Computed values

* Ba4Ta2O9 (P63/m): r²SCAN nearest neighbours (Ta–O) 1.89 Å, nearest neighbours (Ba–O) 2.63 Å
* Ti2Te (C2/m, monoclinic): r²SCAN nearest neighbours (Ti–Ti) 2.73 Å, nearest neighbours (Ti–Te) 2.75 Å